Computed values

r²SCAN+rVV10 predicts that an F atom (bonded to Ga of the surface; one of 2 alike) of reacted SF6 (split into F3S (with no bond to the surface) and 3 × F (on Ga)) on clean GaAs(110) slab (areal coverage of 0.74 per square nanometer) (remark: other products may be lower) has a bond length F-Ga (to the surface) of 1.89 Å and a height above the adsorbate-free surface's top heavy atom of 1.2 Å. r²SCAN+rVV10//rev-vdW-DF2 gives CHNH* → CH* + NH* on D0₂₃ ZrAl3(110) (Al-terminated) (remark: not checked against measurements) a reaction energy (each species adsorbed separately) of -1.16 eV. r²SCAN+rVV10//rev-vdW-DF2 gives AlH(CH3)F adsorbed on Al/Ru-terminated RuAl(110) (remark: the same calculation in rev-vdW-DF2 missed its lab check; some starts fell apart, so it may be short-lived; the slab's lower magnetic state isn't used) an adsorption energy (negative if bound) of -3.13 eV and a formation energy (against Al(s), CH4(g), HF(g) and H2(g)) of -3.30 eV. RPBE on r²SCAN geometries predicts that Bi replacing Ti in titanium aluminum nitride Ti2AlN in P63/mmc, No. 194 (remark: not checked against measurements) has a solution energy (against bulk Bi and bulk Ti) of 4.61 eV. PBEsol on r²SCAN geometries predicts that Rh replacing Os at the I2 fault, (0001) plane, in Os in P63/mmc, No. 194 (remark: not checked against measurements) has a segregation energy (on the site nearest the fault plane, negative if bound) of -0.223 eV. LAK on r²SCAN geometries predicts that a Ga atom (bonded to 5 O; 3.96 Å from the defect) at an O vacancy holding one H (charge -1; as H on metal; the missing O was bonded to 2 In, 1 Ga and 1 Zn; nearest metals In at 1.7 Å, Zn at 2.2 Å, Ga at 2.3 Å, In at 3.1 Å and Ga at 3.4 Å) in non-crystalline In–Ga–Zn oxide with [In]:[Ga]:[Zn] = 2:3:1 (remark: such values missed their lab check; a learned potential made the glass; it may ionize in a larger cell; metals trap two of the electrons, and in HSE06 such forms are almost never as stable as charge +1) has a quadrupole coupling C_Q of ⁷¹Ga of -10.0 MHz. PBEsol on HSE06 geometries predicts that W replacing Hf neighboring Sc replacing Hf in m-HfO2 (charge 0, spin 1/2, about C1 symmetry, nucleus: W with 7 O at 1.90 to 2.22 Å, part of the defect and with the most spin) has a net spin on the atom (in its Voronoi cell) of 0.693 electrons. hybrid DFT (HSE06) predicts that N replacing C neighboring Mg replacing Si in 4H-SiC in P63mc, No. 186 (4H polytype, charge +1, spin 1, on the hexagonal site of C and the quasi-cubic site of Si, about Cs symmetry, nucleus: Si with 4 C at 1.85 to 1.88 Å, 1.85 Å from the atom with the most spin, mean of 2 alike, the higher in isotropic coupling's size of 2 such) has a net spin on the atom (in its Voronoi cell) of -0.002 electrons, a net s spin on the atom (in its PAW sphere) of -0.003 electrons, a net p spin on the atom (in its PAW sphere) of -0.006 electrons and a net d spin on the atom (in its PAW sphere) of 0.007 electrons. RPBE//rev-vdW-DF2 gives the bond-breaking step CH3CH2OH* → CH3CH2O* + hydrogen adatom on rhodium (111) with a preadsorbed CH2CHCH2 density of 3.0 nm⁻² (in-plane cell area 1.01 nm²) (remark: it binds differently on the clean surface) an energy of the transition state less that on the clean surface, both relative to the gas of 0.33 eV. r²SCAN+rVV10 gives the reaction Si-H* + VCl4 → Si-VCl3* + HCl (ligand exchange on a hydrogen-ended surface) on Si(100)-(2×1) with H-Si-Si-H surface dimers (A = 1.18 nm² per surface cell) (remark: not checked against measurements) an activation barrier (from the adsorbed state) of 1.25 eV, a transition-state energy (relative to the separated reactants) of 0.86 eV, a reverse barrier (from the adsorbed products) of 0.39 eV and an overall barrier (largest rise from any state to a later one, desorption included) of 1.25 eV. binary-encounter-Bethe (BEB) theory on Hartree-Fock orbitals with an ωB97M-V threshold gives gaseous MoCpCl(CO) (name: carbonylchloro(cyclopentadienyl)molybdenum) (remark: not checked against measurements) a total electron-impact ionization cross section at 8 eV of 0.0894 Å², a total electron-impact ionization cross section at 10 eV of 0.535 Å² and a total electron-impact ionization cross section at 12 eV of 1.49 Å². harmonic transition-state theory on rev-vdW-DF2 predicts that the reaction Al(CH3CH(CH2)CH3)2* → Al(CH3CH(CH2)CH3)* + CH3CH(CH2)CH3* on Al/Cu-terminated θ-CuAl2(101) (remark: this method missed its lab check on barriers) has a log10 of the forward rate constant in s⁻¹ (200 °C) of 7.2, a log10 of the forward rate constant in s⁻¹ (300 °C) of 8.1, a log10 of the forward rate constant in s⁻¹ (400 °C) of 8.8 and a log10 of the backward rate constant in s⁻¹ (300 °C, per site at unit coverages) of 7.7. harmonic transition-state theory on optB88-vdW//rev-vdW-DF2 predicts that the reaction MoI4* → MoI3* + I* on Si-terminated tetragonal MoSi2(112) precovered with 4.0 N(CH3)2 per nm² (1.24 nm² cell) (remark: the same calculation in rev-vdW-DF2 missed its lab check on clean surfaces' barriers; it may split as it lands; the saddle has no imaginary mode on a rigid slab; the layer rearranges into a higher form than its reference, and a lower one may exist; may be too fast, as any rise to the separated fragments isn't counted) has a log10 of the forward rate constant in s⁻¹ (200 °C) of 1.6, a log10 of the forward rate constant in s⁻¹ (300 °C) of 3.4 and a log10 of the forward rate constant in s⁻¹ (400 °C) of 4.7. PW6B95-D3(BJ)//ωB97X-D3(BJ) gives the precursor complex in the gas-phase ligand metathesis of NbF5 with SiCl(CH3)3 giving NbClF4 and SiF(CH3)3 (spin-zero state) (remark: not checked against measurements) an enthalpy at 298 K relative to the separated reactants of -42.2 kJ/mol. r²SCAN on HSE06 geometries predicts that an interstitial Cu atom neighboring Mg replacing Si in quartz (SiO2) in P3221, No. 154 (charge +2, spin 3/2, about C1 symmetry, nucleus: Cu with 3 O at 1.85 to 1.94 Å, part of the defect, 3.95 Å from the atom with the most spin) (remark: not checked against measurements) has a quadrupole coupling eQVzz/h of ⁶³Cu of 66.2 MHz. harmonic transition-state theory on rev-vdW-DF2 predicts that the reaction Mo(CH2CHCH2)Cp(CO)2* → Mo(CH2CHCH2)(CO)2* + (Cp)* on Mo(321) precovered with 1.8 (Cp) per nm² (in-plane cell area 1.67 nm²) (remark: this method missed its lab check on clean surfaces' barriers; an adsorbate's ring lies on the surface, and has nearly left its metal; it may split as it lands; the barrier may be far too high, as the path may not begin at the reactant's lowest pose; a lower path, on which other bonds change too, may exist; only an estimate, as no saddle converged; may be too fast, as any rise to the separated fragments isn't counted) has a log10 of the forward rate constant in s⁻¹ (200 °C) of -36.5, a log10 of the forward rate constant in s⁻¹ (300 °C) of -27.4 and a log10 of the forward rate constant in s⁻¹ (400 °C) of -21.0. r²SCAN+rVV10 gives F-bearing fluorinated hexagonal La2O3(0001), restructured, after 5.0 HF/nm² have adsorbed (surface area of 1.20 nm² per cell) (remark: a rebuilt layer, which a real surface needn't reach) a highest occupied level of the slab's upper half (relative to vacuum) of -5.89 eV and a lowest unoccupied level of the slab's upper half (relative to vacuum) of -0.74 eV. r²SCAN+rVV10 predicts that a vacuum-separated ZrO2 (001) slab containing 6 cation planes and constructed from the antipolar orthorhombic structure (space group Pbca) (top and bottom surfaces each with 2 HF added per 53 Å², Miller indices of the 10.1 × 5.3 × 5.1 Å cell) (remark: not checked against measurements; the bare film is only metastable) has an energy change from the bare film (per HF taken up, negative if favorable) of -2.872 eV. DFT (r2SCAN) gives a Ga atom (bonded to 4 O; 2.64 Å from the defect) at interstitial H (charge -1; as H on metal; nearest metals Ga at 1.7 Å, Ga at 1.8 Å, Ga at 2.6 Å, Zn at 2.7 Å and In at 3.1 Å) in non-crystalline In–Ga–Zn oxide with [In]:[Ga]:[Zn] = 1:4:1 (remark: not checked against measurements; a learned potential made the glass; usually not the lowest form at this charge; without the cell's charged background, about 0.2 eV higher per unit of positive charge; with the core hole its sign may differ) an initial-state Ga 1s binding-energy shift (relative to its element's mean in the defect-free film) of 0.20 eV and an initial-state Ga 1s binding-energy shift (relative to the same atom without the defect) of -0.08 eV. hybrid DFT (HSE06) gives vanadium replacing Ti in rutile TiO2 in P42/mnm, No. 136 (charge 0, spin 1/2, about C2v symmetry, nucleus: O with 3 Ti at 1.93 to 2.00 Å, 5.45 Å from the atom with the most spin, mean of 4 alike) (remark: its structure isn't quite that of the measured centre) an isotropic ¹⁷O hyperfine coupling a of -0.94 MHz, an axial ¹⁷O hyperfine coupling b (A∥ = a + 2b) of -0.05 MHz and a net spin on the atom (in its Voronoi cell) of 0.000 electrons. DFT (r2SCAN) predicts that Pca2₁ ZrO2 with 6.25% La on cation sites and 3.12% Cl on anion sites (stress-free, one Zr30La2O62Cl2 SQS, homogeneous ferroelectric reversal along the tetragonal-mediated path) (remark: the same calculation in r2SCAN+rVV10 missed its lab check; real films switch at far lower fields) has an intrinsic coercive field from the path's steepest slope (forward) of 11.3 MV/cm and an intrinsic coercive field from the path's steepest slope (backward) of 13.9 MV/cm. DFT (PBEsol) gives layered hexagonal AlN co-doped with 12.5 cat% In and 12.5 cat% Gd, held flat (cell and ions relaxed to zero stress, single Al36In6Gd6N48 SQS cell) (remark: not checked against measurements) a lattice constant a of 3.444 Å and a lattice constant c of 4.429 Å. hybrid DFT (HSE06) predicts that near-interface C_O with added F in a-SiO2/a-InGaZnO4 (model 2) (depth in a-InGaZnO4 = 1.9 Å, relative to interface 1) (remark: one site in one model; shallow levels aren't counted; includes a wider rearrangement of the stack; its depth differs with its charge) has a stable charge across the gap of amorphous InGaZnO4 of 5 e. DFT (PBEsol) predicts that the Nb-Al compound NbAl3 in I4/mmm, No. 139 (D0₂₂ lattice strained normal to the (100) plane, in-plane lattice parameters held fixed) has a true tensile stress (at 1.2% tensile strain) of 3.01 GPa, a true tensile stress (at 3% tensile strain) of 7.21 GPa, a true tensile stress (at 6% tensile strain) of 13.4 GPa, a true tensile stress (at 9% tensile strain) of 18.6 GPa, a true tensile stress (at 12% tensile strain) of 22.8 GPa and a true tensile stress (at 15% tensile strain) of 26.1 GPa.